{"formula": "ZnHgIn4S8", "sg": "No. 216", "xc": "PET-OMAD-S (machine-learned potential)", "shear modulus (Hill average) [GPa]": 22.31, "Young's modulus (Hill average) [GPa]": 60.55, "highest zone-centre vibration of the computed cell [cm⁻¹]": 364.8, "energy of mixing from ZnIn2S4 and HgIn2S4 in the Fd-3m structure [meV/atom]": 7.429, "Poisson's ratio (Hill average)": 0.357, "longitudinal speed of sound in a polycrystal [km/s]": 4.362}
{"formula": "(11-20)-oriented TaNbCN surface", "sg": "No. 160", "case": "d_slab = 9.4 Å", "xc": "optB88-vdW", "work function [eV]": 4.22}
{"formula": "In4GaSb2As3", "sg": "No. 8", "xc": "PBEsol0", "remark": "doubtful: it includes the strain energy of another functional's geometry", "energy of mixing from In4GaAs5 and In4GaSb5 in the Imm2 structure [meV/atom]": 23.16}
{"formula": "GaAlAsSb", "sg": "R3m", "xc": "DFT (PBE)", "lattice constant a [Å]": 4.223, "lattice constant c [Å]": 20.75}
{"formula": "MgZnSe2", "sg": "No. 156", "case": "I substitutional on Se (site 2 of 6), 1 out of 18", "xc": "DFT-LDA", "calculated widest gap near the Fermi level [eV]": 1.039, "calculated gap between filled and empty levels [eV]": 0.000}
{"formula": "RbKW2O6", "sg": "No. 225", "xc": "DFT (PBEsol)", "volume [Å³/atom]": 12.2}
{"formula": "Ta6CN2", "sg": "P312", "xc": "DFT (PBEsol)", "bulk modulus [GPa]": 299}
{"formula": "SiC3", "sg": "P-4m2", "xc": "r2SCAN meta-GGA", "remark": "doubtful: the cell and its end members may not have kept one structure", "energy of mixing from C and Si in the Fd-3m structure [meV/atom]": 391.4}